{"compound": "dissociation of CBr2I2 into CBr2I and I in the gas phase", "method": "r²SCAN-D4//ωB97X-D3(BJ)", "remark": "not checked against measurements", "bond strength (BDE, 0 K) [eV]": 1.40}
{"compound": "dissociation of ReO2Cl2 into ReOCl2 and O in the gas phase", "method": "ωB97M-V//ωB97X-D3(BJ)", "remark": "not checked against measurements", "bond strength (BDE, 0 K) [eV]": 5.43}
{"compound": "dissociation of GaFI into GaI and F in the gas phase", "method": "r²SCAN-D4//ωB97X-D3(BJ)", "remark": "not checked against measurements", "bond strength (BDE, 0 K) [eV]": 3.46}
{"compound": "gas-phase dissociation GeCl3(OEt) → GeCl3 + OEt", "method": "r²SCAN-D4//ωB97X-D3(BJ)", "remark": "not checked against measurements; a structure keeps a stray imaginary mode", "bond strength (BDE, 0 K) [eV]": 3.35}
{"compound": "gas-phase dissociation NbF4(NHMe) → NbF4 + NHMe", "method": "B2GP-PLYP-D3(BJ)//ωB97X-D3(BJ)", "remark": "not checked against measurements", "bond strength (BDE, 0 K) [eV]": 3.42}
{"compound": "cleavage of the Si(NH2)2–NH2 bond in gas-phase Si(NH2)3", "method": "B2GP-PLYP-D3(BJ)//ωB97X-D3(BJ)", "remark": "not checked against measurements", "bond strength (BDE, 0 K) [eV]": 2.40}
{"compound": "gas-phase dissociation MoCp(OMe) → Mo(OMe) + Cp", "method": "ωB97M-V//ωB97X-D3(BJ)", "remark": "not checked against measurements", "bond strength (BDE, 0 K) [eV]": 4.21}
{"compound": "dissociation of CHClBr2 into CHBr2 and Cl in the gas phase", "method": "PBE0-D3(BJ)//ωB97X-D3(BJ)", "remark": "not checked against measurements", "bond strength (BDE, 0 K) [eV]": 3.11}
{"compound": "gas-phase dissociation ZrCp2Cl2 → ZrCp2Cl + Cl", "method": "B2GP-PLYP-D3(BJ)//ωB97X-D3(BJ)", "remark": "not checked against measurements", "bond strength (BDE, 0 K) [eV]": 4.46}
{"compound": "the gas-phase dissociation CF2I → CF2 + I", "method": "PBE0-D3(BJ)//ωB97X-D3(BJ)", "remark": "not checked against measurements", "bond strength (BDE, 0 K) [eV]": 1.10}
{"compound": "gas-phase dissociation Rh(allyl)(CO) → Rh(allyl) + CO", "method": "ωB97M-V//ωB97X-D3(BJ)", "remark": "not checked against measurements", "bond strength (BDE, 0 K) [eV]": 1.81}
{"compound": "gas-phase dissociation 1,4-C6H4(NH2)2 → C6H6N (SMILES Nc1cc[c]cc1) + NH2", "system": "parent molecule: 1,4-diaminobenzene", "method": "PBE0-D3(BJ)//ωB97X-D3(BJ)", "remark": "not checked against measurements", "bond strength (BDE, 0 K) [eV]": 4.36}
{"compound": "cleavage of the SeH–CF3 bond in gas-phase SeH(CF3)", "method": "r²SCAN-D4//ωB97X-D3(BJ)", "remark": "not checked against measurements", "bond strength (BDE, 0 K) [eV]": 2.59}
{"compound": "dissociation of CoF(OH) into Co(OH) and F in the gas phase", "method": "PBE0-D3(BJ)//ωB97X-D3(BJ)", "remark": "not checked against measurements", "bond strength (BDE, 0 K) [eV]": 5.27}
{"compound": "dissociation of GeH2(OH) into GeH(OH) and H in the gas phase", "method": "CCSD(T)//ωB97X-D3(BJ)", "remark": "not checked against measurements", "bond strength (BDE, 0 K) [eV]": 1.78}
{"compound": "gas-phase dissociation WCp(CO)2(NO) → WCp(CO)(NO) + CO", "method": "r²SCAN-D4//ωB97X-D3(BJ)", "remark": "not checked against measurements; a ground state's spin is unsure", "bond strength (BDE, 0 K) [eV]": 2.91}